Calculated properties

formula & space group & case & method & remark & result \\
\hline
PbCd₄SeTe₄ & R3m, #160 & - & PBEsol & - & volume 35.0 Å³ per atom \\
CaMgPt6O8 & Pm-3 & - & MACE-MPA-0 (machine-learned potential) & without LO-TO splitting & highest zone-center phonon frequency 525 cm⁻¹ \\
silver antimony diselenide & P4/mmm, #123 & +0.75% uniaxial strain along [110] & PET-OMat-S (machine-learned potential) & - & volume 24.2 Å³ per atom \\
SrAu5 & P6/mmm & -0.75% uniaxial strain along [0001] & PBE & - & lowest optical phonon at the zone centre (negative if imaginary) 41.07 cm⁻¹ \\
Li2TiWF12 & R-3m & -1.5% biaxial strain in the (0001) plane & PBE+D3(BJ) & - & energy relative to the unstrained cell 1.991 meV/atom; mean in-plane stress, positive in tension -0.855 GPa \\
GeSe & - & sheet & r2SCAN & - & hole mass (harmonic mean over directions) 0.185 m_e \\
Ag3Cu3Sn2 & Pm & +1.5% uniaxial strain along [010], other dimensions held & LDA & - & density of states within about 0.2 eV of the Fermi level 0.257 states/eV per atom; energy relative to the unstrained cell 1.793 meV/atom; uniaxial stress, positive in tension 2.614 GPa \\
TiSiC₂ & R3m, #160 & on the lattice of ZrSiC2 & r2SCAN & - & lowest optical phonon at the zone centre (negative if imaginary) 189.4 cm⁻¹; mean electronic relative permittivity 11.86; long-wavelength refractive index (mean over directions) 3.445 \\